Crystal; System; Functional; Remark; Product-state energy referenced to the isolated neutral passivated defect and gaseous H2O [eV]
Si dangling bond back-bonded to three O atoms near the SiO2/Si(001) interface; 3.1 Å into the amorphous SiO2 from interface 1, total charge 0, reaction: Si-Cl + H2O → Si-OH + HCl; HISS; "one path at one site in one model; the products have a lower arrangement; not checked against measurements"; -0.18